Calculated properties

Ge4Se3S [No. 2], Hf incorporated on the Ge sublattice (Hf_Ge), ordered alloy, Wyckoff 2i, site coordination 1 S + 2 Se, d_avg = 2.53 Å by r2SCAN+rVV10 => r_min(Hf–S), charge state q = +2 2.61 angstrom, Hf displacement from the ideal lattice site, charge state +2 0.72 angstrom, r_min(Hf–S), charge state q = +1 2.49 angstrom, Hf displacement from the ideal lattice site, charge state +1 0.43 angstrom
Hf on W's site in free-standing monolayer 2H-WS2 by HSE06 (remark: such sites, shapes and spins missed their lab check) => separation between the Hf atom and its closest neighbour, S, for q = +1 2.50 angstrom, Hf Bader charge, charge state +1 2.01 e, separation between the Hf atom and its closest neighbour, S, for q = 0 2.49 angstrom, Hf Bader charge, charge state 0 1.99 e, total spin magnetization for charge state -1 1 Bohr magnetons, separation between the Hf atom and its closest neighbour, S, for q = -1 2.50 angstrom